DFT results

cleavage of hydrogen from surface-bound COH, with CO and H both staying adsorbed, on Mo3Si(110) terminated by silicon; harmonic transition-state theory on r2SCAN+rVV10//rev-vdW-DF2 (remark: the same calculation in rev-vdW-DF2 missed its lab check on barriers); log10(k1/s⁻¹), forward step, T = 200 °C 9.7; log10(k1/s⁻¹), forward step, T = 300 °C 10.2; log10(k1/s⁻¹), forward step, T = 400 °C 10.6; log10(k_rev/s⁻¹) at 300 °C, per site at unit coverages -0.3
Mo (space group Im-3m, no. 229), isolated 0.16 nm thick (100) slab, 1 atom thick, at 300 K, current in the [011] direction; r2SCAN (remark: not checked against measurements; the relaxation wasn't fully converged; magnetic here, unlike the bulk, perhaps spuriously); ballistic conductance per unit width for a Fermi level shift of -0.2 eV 4.24 G₀/nm; ballistic conductance per unit width for a Fermi level shift of -0.1 eV 4.10 G₀/nm; ballistic conductance per unit width for a Fermi level shift of +0.1 eV 3.71 G₀/nm; ballistic conductance per unit width for a Fermi level shift of +0.2 eV 3.53 G₀/nm
the reaction NiCl2* + H* → NiCl* + HCl* on Ni/Si-terminated NiSi(111); RPBE//rev-vdW-DF2 (remark: this method puts whole depositions too far uphill); reaction energy for separately adsorbed reactants and products 0.94 eV
Ta at the (11-24)[1-100] symmetric tilt grain boundary in hcp Ru, one solute atom per 0.65 nm²; r2SCAN (remark: this method missed its lab check); lowest segregation energy, referenced to a substitutional site in bulk Ru (negative values favour segregation) -0.42 eV
amorphous multicomponent oxide with In, Ga and Zn cations in a mole ratio of 2:1:2, In atom (bonded to 5 O; 3.25 Å from the defect) at an O vacancy (charge 0; the missing O was bonded to 3 In; nearest metals In at 1.8 Å, In at 1.9 Å, In at 2.5 Å, In at 3.2 Å and Zn at 3.5 Å); r2SCAN (remark: such values missed their lab check, which had only other elements; a learned potential made the glass); ¹¹⁵In quadrupolar coupling constant C_Q 178 MHz; EFG tensor asymmetry 0.40
transition state (TS) of MoOF4(g) + SiH3OH(g) → MoO(OSiH3)F3(g) + HF(g), singlet path; second reactant: a molecular model of a lone silanol, in its smallest model; surface modeled: silica; ωB97X-D3(BJ); bond-breaking Mo···F distance 2.17 Å; Mayer bond order (MBO) of the Mo–F bond being broken 0.44; bond-breaking H···O distance 1.16 Å; Mayer bond order (MBO) of the H–O bond being broken 0.50; bond-forming Mo···O distance 2.05 Å; forming-bond Mo-O Mayer BO 0.61
InSb-I, chromium interstitial defect; HSE06 (remark: this charge state isn't settled); distance between Cr and its nearest neighbor Sb in the +1 charge state 2.85 Å
gas-phase dissociative electron attachment e⁻ + Hf(NMe2)(OEt) → Hf(OEt) + NMe2⁻; r2SCAN-D4//ωB97X-D3(BJ) (remark: not checked against measurements); thermochemical onset at 0 K 3.19 eV